Simulation summary

| Compound | Space group | System | Method | Remark | Result |
|---|---|---|---|---|---|
| magnesia | - | F_O-F_O | HSE | - | metastable (2+/+) CTL above the VBM 6.01 eV; metastable (2+/+) CTL below the CBM 0.53 eV; metastable (+/0) CTL above the VBM 5.97 eV; metastable (+/0) CTL below the CBM 0.57 eV |
| AgInSeS | Cc, monoclinic | (11-1)-oriented surface, S termination above In, from the bulk band edges | HSE | - | E_vac − E_CBM 5.07 eV |
| Si3N4 | - | K migration by the interstitial mechanism, β-phase, charge +1 | RPA+ on r2SCAN's orbitals | this method missed its lab check | migration barrier along [0 0 1] 0.09 eV |
| Ca2TiSnSi2O10 | P-1, triclinic | Cr_Sn center, growth conditions giving the lowest defect formation energy | r2SCAN with HSE06 band edges | - | formation energy in the +2 charge state with the Fermi level at the valence band maximum -2.25 eV; formation energy in the +1 charge state with the Fermi level at the valence band maximum -1.48 eV; formation energy in the 0 charge state with the Fermi level at the valence band maximum 0.47 eV; formation energy in the -1 charge state with the Fermi level at the valence band maximum 3.10 eV |